{"compound": "GaP", "space_group": "F-43m", "system": "substitutional C on the P site at the P-core 30° Shockley partial, Burgers vector 1/6⟨112⟩, line along ⟨110⟩, glide plane (111), core structure: glide set, with its core atoms paired along the line, one defect per 15.4 Å of line", "method": "r2SCAN meta-GGA", "d_NN(C), bulk, q = -1 [Å]": 2.03, "Löwdin charge of C in the bulk, charge state -1 [e]": -0.76}